DFT results

[HSE03] Bi4CdZnO12 in Pm, No. 6 (remark: doubtful: it includes the strain energy of another functional's geometry): energy of mixing ΔE_mix (reference states: ZnBi2O6 and CdBi2O6, both in space group Pmn21) = 6.783 meV per atom